Compound & Space group & System & Method & Remark & Result \\
\hline
the aqueous cleavage of the Ga-N bond of GaF2(H2O)-NHGa(OH)2(H2O) (a cluster model of GaN) by HF with H3O⁺ & - & 3 further explicit waters, etchant at 1 mol/L, its parts already together, a path on which the metal first binds the new group & PBE0-D3(BJ)/SMD//B3LYP-D4 & this method missed its lab check; includes the metal's uptake of water; the metal may hold too few waters; forms with a further bridge, which can be much lower, were left out & Gibbs free energy of association of the separated reactants into the reactant complex at 25 °C -32.8 kJ/mol; ΔG at 25 °C from the separated reactants to the first transition state (Ga–F bond formation with hydrogen transfer) -21.4 kJ/mol; intermediate free energy referenced to the free reactants (bond not yet broken, entering group other than water bonded to the metal, 25 °C) -40.5 kJ/mol; Gibbs energy of the Ga–N cleavage/H-transfer transition state TS2 at 25 °C relative to the reactants at infinite separation 26.3 kJ/mol; free energy of the product complex with respect to the isolated reactants at 25 °C -65.8 kJ/mol \\
amorphous ternary oxide containing indium and gallium in a mole ratio of 1 to 5 & - & In atom (bonded to 6 O at 2.12 to 2.40 Å), quenched structure 7, no defects & r2SCAN with semicore states & such values missed their lab check, which had only other elements; a learned potential made the glass & ¹¹⁵In quadrupolar coupling constant C_Q 143 MHz \\
bixbyite indium sesquioxide & #206 & Co$_{\mathrm{In}}$ defect, S$_{6}$ In site, +1 charge, spin-polarized with 1 unpaired electron(s), phonon–carrier scattering neglected, defect density 1e20 cm⁻³ & PBEsol (partly with r2SCAN force constants) + T-matrix and Boltzmann transport & the same calculation in r2SCAN missed its lab check on dopants that give free carriers; the defect's scattering is probably a little low; leaves out scattering by the defect's spin or reorientation; the change in the bonds probably reaches beyond the atoms calculated; sensitive to a small gap between the defect's levels & lattice thermal conductivity κ$_{L}$ at 200 K 19.9 W m⁻¹ K⁻¹; lattice thermal conductivity κ$_{L}$ at 400 K 8.78 W m⁻¹ K⁻¹; lattice thermal conductivity κ$_{L}$ at 600 K 5.89 W m⁻¹ K⁻¹ \\
rock salt AlN with Mg on 25% of the cation sites and Sn on 25% of the cation sites & - & stress-free, one quasi-random Al24Mg12Sn12N48 cell & PBEsol & not checked against measurements & cell length a 4.275 Å \\
amorphous Ga-Zn oxide (Ga:Zn = 5:1) & - & metal with a share of the trapped electrons at an O vacancy (charge 0) & r2SCAN & such values missed their lab check; a learned potential made the glass; some sites include a lasting rearrangement of the glass & average absolute value of e²qQ/h (C_Q) for ⁷¹Ga at 60 such sites occupied by gallium 22.5 MHz; smallest magnitude of the ⁷¹Ga quadrupole coupling constant C_Q over 60 sites where the metal is Ga 10.3 MHz; absolute ⁷¹Ga C_Q (highest of 60 sites where that metal is Ga) 37.0 MHz; 1σ variability of the ⁷¹Ga QCC magnitude (C_Q) among 60 Ga sites 6.1 MHz; mean ⁷¹Ga NQCC magnitude C_Q, averaged over the 50 sites bonded to 3 O 23.1 MHz; mean ⁷¹Ga NQCC magnitude C_Q, averaged over the 10 sites bonded to 4 O 19.6 MHz \\
a shorted capacitor of polar (Pca21) Hf0.5Zr0.5O2 (111) between Pt(111) electrodes & - & 6 cation planes thick, ordered alloy, fcc Pt strained to fit the film, abrupt single-domain model, polarization counted from cubic fluorite, with 1/2 H added for each outermost cation at its top interface, at the top electrode & LDA on r2SCAN+rVV10 geometries & the same calculation in r2SCAN+rVV10 missed its lab check; an electrode reconstructed; includes any change in the interface's bonding & change in electron barrier height on polarisation reversal (pointing away from the electrode minus towards it) -0.08 eV \\
non-crystalline In–Ga–Zn oxide with [In]:[Ga]:[Zn] = 1:3:6 & - & O atom (bonded to 1 In and 2 Zn; 3.72 Å from the defect) at an O vacancy with one H 2.4 Å away (charge -1; as H on metal; the missing O was bonded to 2 In, 1 Ga and 1 Zn; the metals nearest to the vacant site are In at 1.7 Å, Ga at 1.9 Å, Zn at 2.3 Å, In at 2.6 Å and Zn at 3.4 Å) & r2SCAN & such values missed their lab check; a learned potential made the glass; it may ionize in a larger cell; metals trap two of the electrons, and in HSE06 such forms are almost never as stable as charge +1 & ¹⁷O quadrupole coupling C_Q (eQV_zz/h) 4.46 MHz; electric field gradient asymmetry parameter 0.83 \\
hydroxylated monoclinic HfO2(-111), with 2.3 terminal OH and 2.3 bridging OH per nm² & - & reaction O-Hf(NEtMe)3* + O → O-HfO(NEtMe)2* + NEtMe (ligand's substitution by a radical; following O-H* + Hf(NEtMe)4 → O-Hf(NEtMe)3* + HNEtMe; the grafted Hf is bonded to two O of the surface), 1.31 nm² cell & r2SCAN+rVV10 & an electron probably moves on adsorption; its electronic state is in doubt; the surface has already gained unpaired spins & ZPE correction to the adsorption energy of the unreacted adsorbed state 0.01 eV \\
adsorbed C$_{2}$H$_{2}$ on IrAl(110) (mixed Al/Ir termination, Al precoverage 15.6 nm⁻²) & - & surface cell area 1.02 nm² & RPBE//rev-vdW-DF2 & the same calculation in rev-vdW-DF2 missed its lab check on clean surfaces & adsorption energy E$_{ads}$ (negative = bound) -1.40 eV; adsorption energy difference from the bare surface (positive if weaker) 0.68 eV \\
aniline/Re(0001) adsorption system with a clean substrate surface & - & undissociated, 0.95 molecules/nm² & r2SCAN+rVV10 & - & shortest C_ads–Re_surf bond distance 2.19 Å; shortest N_ads–Re_surf bond distance 2.30 Å; largest Δr(C–C) upon adsorption 0.061 Å; largest C-N bond length change upon adsorption 0.030 Å; largest C-H bond length change upon adsorption 0.013 Å \\
the reaction SiH2I2* → SiHI2* + H* on Si-terminated IrSi(011) (axes b < a < c) precovered with 4.4 PF3 per nm² & - & 1.57 nm² cell & harmonic transition-state theory on RPBE//rev-vdW-DF2 & the barrier may be too low, as DFT didn't follow the whole path; the reactant is unbound in this method, so this means little & 200 °C forward rate constant, log10(k/s⁻¹) -13.3; 300 °C forward rate constant, log10(k/s⁻¹) -8.9; 400 °C forward rate constant, log10(k/s⁻¹) -5.7 \\
interstitial O near the orthorhombic HfO$_{2}$(100)/amorphous SiO$_{2}$ interface & - & 4.8 Å from interface 1 in a-SiO$_{2}$, bonded to 2 Si for q = 0 and to 2 Si for q = -2 & HSE06 & one site in one model; the defect moves or rebonds away from this site; its depth differs with its charge & total spin magnetic moment (q = -1) 1 Bohr magnetons; nearest-neighbor distance of the O atom, to Si, charge state -1 1.593 Å; IAO partial charge on O (charge state -1) -0.91 e; peak single-atom spin from Hirshfeld population analysis, on O, in the -1 charge state 0.81 Bohr magnetons \\
bond scission in SiH$_{3}$CH$_{3}$* giving CH$_{3}$* and SiH$_{3}$* on the Si-terminated (111) facet of CoSi$_{2}$ bearing 16.1 Si adatoms per nm² & - & surface cell area 1.12 nm² & rev-vdW-DF2 & - & C-Si separation at the saddle point for the dissociating bond 2.26 Å; absolute value of the transition-state imaginary frequency, frozen slab 378 cm-1; net adsorbate charge at the transition state from Bader analysis -0.09 e; ZPE correction to the forward barrier -0.05 eV \\
bare Mo(110) & - & band of the rock of CH3 bonded to C (mixed with the C-C stretch of CH3 bonded to C; the 3rd highest in wavenumber of 3 such; 2 modes per cell) at the reacting site after the step AlMe2(OiPr) → AlMe(OiPr)* + Me*, 1.1 nm² cell & rev-vdW-DF2 & such values missed their lab check in r2SCAN+rVV10; the product may have lower forms & ω$_{harm}$ (intensity-weighted mean) 888 cm-1 \\
Si$_{0.5}$Ge$_{0.5}$(100) surface with OH bound to the Si atom and H to the Ge atom of each dimer, on alternating sides of the row & - & surface Si atom (bonded to H, Si and 2 Ge; 1.6 Å below the adsorbate-free surface's top heavy atom) beside reacted SiHCl3 (split into Cl3HOSi (with OH from the slab, with no bond to the surface) and H (on Si)), adsorption density 0.82 nm⁻² & r2SCAN+rVV10 & one random arrangement of the alloy; other products may be lower & Si-H bond distance 1.49 Å; silicon–silicon bond length 2.35 Å; shortest Si–Ge bond length 2.39 Å; longest Si–Ge bond 2.44 Å \\
Mo segregant at the Ta-terminated Cu(111)/WC-type TaN(0001) coincidence interface & - & Γ = 1/0.66 atoms/nm², 4:3 interface supercell, twisted by 30°, TaN lattice strained -0.6% and -0.6% & RPBE & the same calculation in r2SCAN missed its lab check; an idealized interface, with no sites tried inside the TaN; the conductor would break within itself first & Rice-Wang change in work of separation per solute atom, solute on the TaN fracture surface (negative if embrittling) 0.15 eV \\
the first intermediate in the aqueous cleavage of the Sn-O bond of SnF3-OSi(OH)3 (a cluster model of a silicate of Sn) by H3PO4 & - & 3 further explicit waters, etchant at 1 mol/L, a path on which the metal first binds the new group; at this point: with the bond whole and a new group other than water on the metal & ωB97M-V/SMD//B3LYP-D4 & - & Sn-O Wiberg bond order (bond to the leaving group) 0.54; IAO charge on the central Sn atom 2.10 e; leaving O atom charge (IAO) -1.04 e \\
monolayer of WSe2 & - & one impact of a neutral 5 eV H atom, incident along the normal, on a line that passes 0.51 Å from Se at the top and 1.48 Å from W 1.7 Å below the top, slab at 0 K & r2SCAN molecular dynamics & one trajectory, not a mean & max. H depth relative to the highest host atom (positive below, negative above) -0.86 Å; projectile–Se d$_{min}$ over the whole run 1.08 Å; projectile–W d$_{min}$ over the whole run 2.84 Å; highest single-atom selenium recoil energy in the target 0.13 eV; highest single-atom tungsten recoil energy in the target 0.02 eV \\
rock-salt MgO with 2 B on Mg sites and 2 N on O sites in a 16-formula-unit supercell & - & lowest arrangement found, stress-free, space group Cc, pseudocubic axes a ≤ b ≤ c & r2SCAN+rVV10 & this method missed its lab check; the rock-salt cell is probably only metastable & a-axis soft-mode frequency 370 cm-1; soft-mode frequency along the b axis 418 cm-1; soft-mode frequency along the c axis 187 cm-1; ratio of the soft-mode dielectric strength to the ionic permittivity along a 0.11; ratio of the soft-mode dielectric strength to the ionic permittivity along b 0.19; soft-mode fraction of the ionic dielectric constant along c 0.20 \\
amorphous Al2O3 on amorphous InGaZn4O7 & - & O atom (bonded to 2 Al at 1.75 to 1.84 Å and 1 In at 2.23 Å; 1.3 Å into the amorphous Al2O3 from the interface) in a stack & HSE06 ΔSCF & atoms' shifts narrowly missed their lab check; one small model of the interface & oxygen 1s binding energy minus its average over the interior of the amorphous Al$_{2}$O$_{3}$ layer -0.29 eV \\
short-circuited capacitor of tetragonal P4mm PbZr$_{0.5}$Ti$_{0.5}$O$_{3}$(001) with Ir-terminated IrAl(001) electrodes & - & 16 cation planes thick, ending in (Zr,Ti)O2 below and PbO above, ordered alloy, CsCl-type IrAl strained to fit the film, abrupt single-domain model, at the bottom electrode & RPBE on r2SCAN+rVV10 geometries & the same calculation in r2SCAN+rVV10 missed its lab check; the electrode is strained by up to 5.7%; sensitive to the k-mesh; carriers spilled into the film in r2SCAN+rVV10, so barriers and fields reflect a pinned band edge, not the interface; includes any change in the interface's bonding & change in electron barrier height on polarisation reversal (pointing away from the electrode minus towards it) 1.33 eV \\
GaN (P63mc) with Bi on 2.78% of the N sites (1.2×10²¹ cm⁻³) & - & periodic array of neutral dopants, at the undoped r2SCAN lattice, no spin-orbit coupling & TASK on r2SCAN geometries & not checked against measurements & theoretical mean energy of the second-lowest impurity band in the gap above the valence band edge 1.43 eV; theoretical second-lowest in-gap impurity band bottom above the VBM 1.29 eV; theoretical upper edge of the second-lowest in-gap impurity band relative to the VBM 1.64 eV; occupation fraction of the 2nd-lowest gap-state impurity band 100 %; percentage of the second-lowest gap impurity band residing on the Bi atom 34 %; localization on the atoms neighbouring Bi of the second-lowest in-gap impurity band 18 % \\
transition state of the gas-phase protolysis ScCp3 + N2H4 → Sc(NH2NH)Cp2 + CpH & - & step 2 of 2 on the singlet surface & ωB97X-D3(BJ) & - & modulus of the imaginary frequency ω‡ 1422 cm-1; sum of Hirshfeld atomic charges Σq over the fragment from reactant 1 -0.11 e \\
amorphous In-Ga-Zn oxide (In:Ga:Zn = 5:1:6) & - & O atom (neighbours Zn at 1.92 Å (which has 4 O), In at 2.12 Å (6 O), Zn at 2.16 Å (5 O), In at 2.16 Å (5 O)), defect-free, quenched sample 7, 1 eV broadening, energy scale calibrated to ZnO's measured peak & LAK with a full core hole on r2SCAN geometries & such values missed their lab check; a learned potential made the glass & onset energy of the oxygen K-edge NEXAFS spectrum at the 0.25 Mb level 531.57 eV; O K-edge XAS intensity-weighted average energy (IWAE, 528–548 eV) 538.76 eV; photon energy of the 1st of 3 absorption maxima at the oxygen K edge 533.2 eV; absorption peak position E$_{peak}$ at the O K edge (peak 2 of 3) 538.9 eV; oxygen K-edge NEXAFS peak position (3rd peak out of 3) 544.6 eV \\
reaction of ZrCl$_{2}$F$_{2}$ with HF to form ZrClF$_{3}$ and HCl in the gas phase & - & - & ωB97M-V//ωB97X-D3(BJ) & this method missed its lab check on activation energies & enthalpy of the singlet transition state relative to the separated reactants at 298 K -9.8 kJ/mol \\
bare InAs(111)B-(2×2) & - & reaction Zn(C2H5)2(g) → ZnC2H5* + C2H5* (dissociative adsorption) at two atoms of one trimer (bare As and bare As), 1.92 nm² surface cell & HSE06-D3(BJ)//r2SCAN+rVV10 & not checked against measurements & binding energy before reaction (negative if bound) -0.83 eV; reaction energy ΔE, separated reactants → product -1.56 eV \\
(NH$_{2}$ + H)/GaN(10-10) at a coverage of one NH$_{2}$ on each surface Ga and one H on each surface N & - & reaction NH2* + MeOH → OMe* + NH3 (surface group's replacement), 0.99 nm² supercell & r2SCAN+rVV10 & so low a frequency is only rough & lower limit for the imaginary reaction-coordinate frequency of the activated complex 124 cm-1 \\
tetragonal SrTiO3 & I4/mcm & Al on Ti's site next to F on O's site, charge +1, spin 1/2, on the O site with 4 Sr and 2 Ti at a mean 2.49 Å, about C1 symmetry, nucleus: O with 1 Al at 1.88 Å, 1 Ti at 1.90 Å and 3 Sr at 2.75 to 2.80 Å, 2.71 Å from the atom with the most spin & r2SCAN on HSE06 geometries & some of the distortion may be the host's own & ¹⁷O NQCC -1.15 MHz; atomic spin population (Voronoi partitioning) 0.024 electrons \\
hydrogen interstitial defect in a-In-Mg-O, In/Mg = 5/1 & - & 145-atom supercell, sample 5 & r2SCAN & a learned potential made the glass; the activation energy is too high, to judge by measurements on In-Ga-Zn oxides & migration energy for long-range transport measured from the global-minimum site, charge state +1 0.94 eV \\
sigma-5 (310)[001] symmetric tilt grain boundary in fcc Cu with Cr impurity & - & area per solute atom of 0.81 nm² & RPBE & only its sign in r2SCAN was checked against measurements & Δ(2γ_int) per solute atom in the Rice-Wang model, solute in the as-cleaved position (negative = embrittling) 0.56 eV \\
niobium(III) nitride (NbN) & #187 & Sb$_{\mathrm{i}}$ migration & r2SCAN & not checked against measurements; a lower path may be missing & migration barrier within the (001) plane 4.04 eV; upper bound on the 3D migration barrier 4.22 eV; formation energy of the highest transition state for Sb migration, referenced to bulk Sb 17.66 eV; activation energy for migration as a true interstitial, with no stop on a host atom's site 2.35 eV \\
the reaction Sc(N(CH3)2)3* → Sc(CH3NCH2)(N(CH3)2)2* + H* on Al/Sc-terminated Al3Sc(111) precovered with 3.4 N(CH3)2 per nm² & - & 2.03 nm² cell & rev-vdW-DF2 & this method missed its lab check on clean surfaces' barriers; the layer rearranges into a higher form than its reference, and a lower one may exist; an adsorbed state may be short-lived; the surface itself rearranges & transition-state energy relative to the adsorbed reactant 0.80 eV \\